Simulation summary

DFT (PBEsol) predicts that the rhodium gallium germanide Rh₂GaGe [Fm3̄m] (at the lattice parameters of Co₂GaGe) has a density of states within about 0.2 eV of the Fermi level of 0.808 states/eV per atom and a mean Fermi velocity of 2.966 10⁵ m/s.

MACE-MPA-0 (machine-learned potential) predicts that the scandium copper telluride ScCuTe₂ [P4̄2₁m] (remark: without LO-TO splitting) has a top optical phonon of 194 cm-1.

TM predicts that V2In [I4/mmm] (+1.5% uniaxial strain along [001]) has a theoretical band gap of 0.00 eV.

DFT (PBEsol) predicts that the Mg-Au-Sn compound Mg₃Au₄Sn [Im3̄m] has a bulk modulus of 94 GPa.